Simulation summary

When a Zn atom (bonded to 5 O; 3.36 Å from the defect) at interstitial H (charge -1; as H on metal; nearest metals Zn at 1.7 Å, In at 1.9 Å, Zn at 2.6 Å, Zn at 3.4 Å and Ga at 3.4 Å) in non-crystalline InGaZnO$_4$ is calculated with HSE06 on r²SCAN geometries (remark: such values missed their lab check; a learned potential made the glass; usually not the lowest form at this charge), the zinc-67 quadrupolar coupling C_Q is 5.2 MHz.